At the RPBE level, a single Ru adatom on one layer of pseudomorphic Ag on Pt(111) (remark: not checked against measurements; the added element's arrangement is assumed) shows a lowest hopping diffusion barrier of 0.029 eV.

According to r2SCAN+rVV10, a single Al adatom on monolayer MoS2 (remark: this method missed its lab check on barriers; may depend on the cell and k-mesh) has a lowest hopping diffusion barrier of 0.202 eV.